Calculated properties

Q: What does r2SCAN meta-GGA give for NaCd₂Zn₂As₃ (space group R3̄m, rhombohedral)?
A: The average electron effective mass is 0.05 m_e.

Task: estimate the r2SCAN+rVV10 result for CsLiReCl₆ (space group P312, trigonal).
Answer: average electron effective mass 12.00 m_e